Computed values

crystal & symmetry & case & theory & remark & Se 3d core-level binding energy shift from the defect-free crystal [eV] \\
\hline
zinc-blende ZnSe & #216 & defect pair of the Se vacancy and Li on the Zn site (VSe–LiZn), charge -1, atom: Se with 3 Zn at 2.41 Å and 1 Li at 2.47 Å, 2.5 Å from the defect & PBEsol ΔSCF on r²SCAN geometries & such values missed their lab check, which had only other elements & -0.66 \\